DFT results

InScO3 (space group R3c) was studied in DFT-PBE, where its ΔH_f equals -2.52 eV/atom.
Within DFT-PBE, Ti3IrSi4 (space group Pm) (remark: doubtful: it includes the strain energy of another functional's geometry) is found to have a ΔH_f of -0.62 eV/atom.
Within DFT-PBEsol, CdSnZn2O4 (space group Imm2) is found to have a ΔH_f of -1.06 eV/atom.
Within rVV10, GeSi2C2 (space group R3m) is found to have a ΔH_f of 0.08 eV/atom.
Within DFT-PBE, SnGe3 (space group P3m1) is found to have a ΔH_f of 0.06 eV/atom.
YTi2NbO8 (space group I-4) was studied in DFT (LDA), where its ΔH_f equals -3.46 eV/atom.
Within MACE-MPA-0 (machine-learned potential), Ca2RuSnO6 (space group I4/m) (remark: not the ground state) is found to have a ΔH_f of -2.09 eV/atom.
Within DFT-PBEsol, LiAg2 (space group P-3m1) is found to have a ΔH_f of -0.11 eV/atom.
Within DFT-PBEsol, α-MoO3 (remark: doubtful: it includes the strain energy of another functional's geometry) is found to have a ΔH_f of -2.07 eV/atom. As measured, MoO3 (Pnma) has a formation enthalpy of -745 kJ/mol (orthorhombic, 298 K).
TiVCo2Si2 (space group Pmc21) was studied in PET-OMat-S (machine-learned potential), where its ΔH_f equals -0.71 eV/atom.
Within DFT-PBE, Ba4SrO5 (space group I4/mmm) is found to have a ΔH_f of -2.51 eV/atom.
Within DFT-PBE, Fe3Co4Ni2Si3 (space group P-3m1) is found to have a ΔH_f of -0.32 eV/atom.
Within DFT-PBEsol, Pd4Ni3 (space group R-3m) (moments aligned ferromagnetically) is found to have a ΔH_f of 0.06 eV/atom.
Li2HCl (space group R-3m) was studied in DFT-r2SCAN, where its ΔH_f equals -1.17 eV/atom.
Within DFT (LDA), KLaHfZrO6 (space group I-4) (remark: doubtful: it includes the strain energy of another functional's geometry) is found to have a ΔH_f of -3.60 eV/atom.
In2NP (space group P-4m2) was studied in MACE-MPA-0 (machine-learned potential), where its ΔH_f equals 0.03 eV/atom.